Calculated properties

bare Ru(0001) slab, reaction Si(OH)(OtBu)3 → C12H27O4Si* + H* (by O-H scission; Si(OH)(OtBu)3 = tris(tert-butoxy)(hydroxy)silane) at a full inhibitor layer of aniline (bound by aniline → C6H6N* + ½ H2; 1.9 per nm²), 1.57 nm² supercell, gas pressure 10 Pa by transition-state theory on optB88-vdW//r2SCAN+rVV10 (remark: not checked against measurements; with estimated vibrations) → Arrhenius activation energy of the reaction from the adsorbed state (250 °C) 0.65 eV, log10 of the rate constant of the reaction from the adsorbed state in s⁻¹ (250 °C) 7.2, log10 of the reverse rate constant in s⁻¹ (250 °C) 7.4, log10 of the reaction probability per collision (250 °C) 0.0
amorphous HfO2 with 6.7 OH per nm², reaction O-H* + InMe3 → O-InMe2* + CH4 (InMe3 = trimethylindium) at a full inhibitor layer of (dimethylamino)trimethylsilane (bound by SiMe3(NMe2) + H* → SiC3H9* + C2H7N; 2.5 per nm²), 1.19 nm² cell, gas at 10 Pa by transition-state theory on ωB97M-V//r2SCAN+rVV10 (remark: not checked against measurements; one patch of a glass that a learned potential made; with estimated vibrations) → Arrhenius activation energy of the reaction from the adsorbed state (250 °C) 0.72 eV, log10 of the rate constant of the reaction from the adsorbed state in s⁻¹ (250 °C) 6.2, log10 of the reverse rate constant in s⁻¹ (250 °C) 1.1, log10 of the reaction probability per collision (250 °C) -6.3
clean (100)-oriented TiN surface, reaction [C4H4N]* + Mo(CO)6 → [C4H4N]Mo(CO)5* + CO at a full inhibitor layer of pyrrole (bound by pyrrole → C4H4N* + ½ H2; 3.9 per nm²), 1.78 nm² supercell, gas pressure 10 Pa by transition-state theory on r2SCAN+rVV10 (remark: not checked against measurements; an unconfirmed saddle; with estimated vibrations) → Arrhenius activation energy of the reaction from the adsorbed state (250 °C) 1.32 eV, log10 of the prefactor of the reaction from the adsorbed state in s⁻¹ (250 °C) 13.1, log10 of the rate constant of the reaction from the adsorbed state in s⁻¹ (250 °C) 0.4, log10 of the reaction probability per collision (250 °C) -12.0
OH-terminated amorphous Al2O3 (7.2 OH nm⁻²), reaction acetone → acetone* (bound by its C and its O, with one of the surface's OH pulled off it and onto the C in the product's settled form), 1.11 nm² supercell, gas pressure 10 Pa by transition-state theory on rev-vdW-DF2//r2SCAN+rVV10 (remark: this method missed its lab check on sticking probabilities; a lower path may exist; includes a surface proton's move; one patch of a glass that a learned potential made; the slab has a lower form) → Arrhenius activation energy of the reaction from the adsorbed state (250 °C) 1.10 eV, log10 of the rate constant of the reaction from the adsorbed state in s⁻¹ (250 °C) 1.4, log10 of the forward rate per site in s⁻¹, ignoring the reverse reaction (250 °C) -3.3
Si(100)-(2×1) surface with one OH and one H per dimer and all OH groups aligned on one side of the row, reaction Ru(dmbd)(CO)3 → Ru(dmbd)(CO)2* + CO (Ru(dmbd)(CO)3 = tricarbonyl(2,3-dimethylbutadiene)ruthenium), 1.18 nm² supercell, gas pressure 10 Pa by transition-state theory on HSE06-D3(BJ)//r2SCAN+rVV10 (remark: r2SCAN+rVV10 missed its lab check on sticking probabilities; with estimated vibrations) → Arrhenius activation energy of the reaction from the adsorbed state (250 °C) 1.74 eV, log10 of the rate constant of the reaction from the adsorbed state in s⁻¹ (250 °C) -3.6, log10 of the reverse rate constant in s⁻¹ (250 °C) 9.3, log10 of the reaction probability per collision (250 °C) -15.8
amorphous MoO3 with an OH density of 4.1 nm⁻², as a model of native Mo oxide, reaction Ru(EtCp)2 → C14H17Ru* + H* (by C-H scission; Ru(EtCp)2 = bis(ethylcyclopentadienyl)ruthenium) at a full inhibitor layer of (dimethylamino)trimethylsilane (bound by SiMe3(NMe2) + H* → SiC3H9* + C2H7N; 2.7 per nm²), less one molecule per cell,, 1.46 nm² supercell, gas pressure 10 Pa by transition-state theory on rev-vdW-DF2//r2SCAN+rVV10 (remark: not checked against measurements; a lower path may exist; a surface atom is drawn up, over an unknown barrier; from a constrained structure, not a true saddle; one patch of a glass that a learned potential made; with estimated vibrations) → Arrhenius activation energy of the reaction from the adsorbed state (250 °C) 1.28 eV, log10 of the rate constant of the reaction from the adsorbed state in s⁻¹ (250 °C) 1.3, log10 of the reverse rate constant in s⁻¹ (250 °C) 10.8, log10 of the forward rate per site in s⁻¹, ignoring the reverse reaction (250 °C) -3.6
Si0.5Ge0.5(100):OH,H with OH on Si and H on Ge in each dimer, alternating sides along the row, reaction O-H* + HfCl4 → O-HfCl3* + HCl, 1.22 nm² supercell, gas pressure 10 Pa by transition-state theory on HSE06-D3(BJ)//r2SCAN+rVV10 (remark: r2SCAN+rVV10 missed its lab check on sticking probabilities; one random arrangement of the alloy) → Arrhenius activation energy of the reaction from the adsorbed state (250 °C) 0.64 eV, log10 of the rate constant of the reaction from the adsorbed state in s⁻¹ (250 °C) 6.6, log10 of the reverse rate constant in s⁻¹ (250 °C) 9.1, log10 of the reaction probability per collision (250 °C) 0.0
OH-terminated amorphous SiO2 (4.1 OH nm⁻²), reaction O-H* + HfCl4 → O-HfCl3* + HCl at a full inhibitor layer of (dimethylamino)dimethyl(3,3,3-trifluoropropyl)silane (bound by SiMe2(C2H4CF3)(NMe2) + H* → SiC5H10F3* + C2H7N; 2.1 per nm²), less one molecule per cell,, 1.45 nm² supercell, gas pressure 10 Pa by transition-state theory on ωB97M-V//r2SCAN+rVV10 (remark: not checked against measurements; one patch of a glass that a learned potential made; the slab has a lower form; with estimated vibrations) → Arrhenius activation energy of the reaction from the adsorbed state (250 °C) 0.75 eV, log10 of the rate constant of the reaction from the adsorbed state in s⁻¹ (250 °C) 5.9, log10 of the reverse rate constant in s⁻¹ (250 °C) 8.9, Arrhenius activation energy of desorption of the gaseous product (250 °C) 0.33 eV, log10 of the rate constant of desorption of the gaseous product in s⁻¹ (250 °C) 12.4, log10 of the reaction probability per collision (250 °C) -2.0
bare TaN(100) (cubic, distorted), reaction MoCl5 → MoCl4* + Cl* at a full inhibitor layer of pyridine (bound by pyridine → C5H4N* + ½ H2; 5.2 per nm²), 1.54 nm² supercell, gas pressure 10 Pa by transition-state theory on optB88-vdW//r2SCAN+rVV10 (remark: not checked against measurements; each molecule is taken to wait as the bound ion; from a constrained structure, not a true saddle; its electronic state is in doubt; the adsorbed precursor is ionized, so this holds only at about one per cell; the ideal slab's distortion is peculiar to this cell; the reference layer relaxed to a lower form; with estimated vibrations) → Arrhenius activation energy of the reaction from the adsorbed state (400 °C) 1.22 eV, log10 of the rate constant of the reaction from the adsorbed state in s⁻¹ (400 °C) 1.3, log10 of the forward rate per site in s⁻¹, ignoring the reverse reaction (400 °C) 1.3
bare W(110) slab, reaction MoO2(acac)2 → C10H13MoO6* + H* (by C-H scission; MoO2(acac)2 = bis(acetylacetonato)dioxomolybdenum) at a full inhibitor layer of acetic acid (bound by AcOH → C2H3O2* + ½ H2; 7.4 per nm²), 1.48 nm² supercell, gas pressure 10 Pa by transition-state theory on r2SCAN+rVV10 (remark: not checked against measurements; from a constrained structure, not a true saddle; the inhibitors move aside, over an unknown barrier; with estimated vibrations) → Arrhenius activation energy of the reaction from the adsorbed state (250 °C) 3.55 eV, log10 of the prefactor of the reaction from the adsorbed state in s⁻¹ (250 °C) 8.8, log10 of the rate constant of the reaction from the adsorbed state in s⁻¹ (250 °C) -25.5, log10 of the reaction probability per collision (250 °C) -37.3
NH2/NH-terminated amorphous Si3N4 (4.3 NH2/nm², 4.3 NH/nm²), reaction [C8H17O3P]H* + HfCp(NMe2)3 → [C8H17O3P]Hf(C5H5)(NMe2)2* + HNMe2 (HfCp(NMe2)3 = (cyclopentadienyl)tris(dimethylamido)hafnium) at a full inhibitor layer of octylphosphonic acid (bound by OctPO3H2 + NH2* → PC8H18O3* + NH3; 4.3 per nm²), less one molecule per cell,, 1.16 nm² supercell, gas pressure 10 Pa by transition-state theory on HSE06-D3(BJ)//r2SCAN+rVV10 (remark: not checked against measurements; its edge-sharing tetrahedra may be unusually reactive; one patch of a glass that a learned potential made; the reference layer relaxed to a lower form; the slab has a lower form; with estimated vibrations) → Arrhenius activation energy of the reaction from the adsorbed state (250 °C) 1.88 eV, log10 of the rate constant of the reaction from the adsorbed state in s⁻¹ (250 °C) -9.2, log10 of the reverse rate constant in s⁻¹ (250 °C) -3.7, Arrhenius activation energy of desorption of the gaseous product (250 °C) 0.63 eV, log10 of the rate constant of desorption of the gaseous product in s⁻¹ (250 °C) 12.3, log10 of the reaction probability per collision (250 °C) -22.7
bare Cu(111) slab, reaction Ru(PhEt)(Et-chd) → Ru(PhEt)* + Et-chd* (Ru(PhEt)(Et-chd) = (1-ethyl-1,4-cyclohexadiene)(ethylbenzene)ruthenium) at a full inhibitor layer of aniline (bound by aniline → C6H6N* + ½ H2; 5.4 per nm²), 1.48 nm² supercell, gas pressure 10 Pa by transition-state theory on optB88-vdW//r2SCAN+rVV10 (remark: not checked against measurements; a surface atom is drawn up, over an unknown barrier; from a constrained structure, not a true saddle; with estimated vibrations) → Arrhenius activation energy of the reaction from the adsorbed state (250 °C) 3.46 eV, log10 of the rate constant of the reaction from the adsorbed state in s⁻¹ (250 °C) -17.5, log10 of the reaction probability per collision (250 °C) -28.8
amorphous WO3 with an OH density of 4.1 nm⁻², as a model of native W oxide, reaction C4H10O3P* + H2O → BuPO3H2 + OH* at a full inhibitor layer of butylphosphonic acid (bound by BuPO3H2 + OH* → PC4H10O3* + H2O; 1.4 per nm²), 1.46 nm² supercell, gas pressure 10 Pa by transition-state theory on r2SCAN+rVV10 (remark: this method missed its lab check on layers' densities and losses; an approximate top, which may be no true saddle; an unconfirmed saddle; one patch of a glass that a learned potential made; with estimated vibrations) → Arrhenius activation energy of the reaction from the adsorbed state (250 °C) 1.98 eV, log10 of the prefactor of the reaction from the adsorbed state in s⁻¹ (250 °C) 15.2, log10 of the rate constant of the reaction from the adsorbed state in s⁻¹ (250 °C) -3.9, log10 of the reverse rate constant in s⁻¹ (250 °C) 0.6, log10 of the reaction probability per collision (250 °C) -14.9
bare Mo(110), reaction Mo(CO)6 → Mo(CO)5* + CO* at a full inhibitor layer of hexanethiol (bound by HexSH → C6H13S* + ½ H2; 5.9 per nm²), 1.54 nm² cell, gas at 10 Pa by transition-state theory on optB88-vdW//r2SCAN+rVV10 (remark: not checked against measurements; a structure isn't fully relaxed; from a constrained structure, not a true saddle; the inhibitors move aside, over an unknown barrier; the top may be a constrained point on the way into the layer; with estimated vibrations) → Arrhenius activation energy of the reaction from the adsorbed state (250 °C) 5.37 eV, log10 of the rate constant of the reaction from the adsorbed state in s⁻¹ (250 °C) -39.6, log10 of the reaction probability per collision (250 °C) -52.5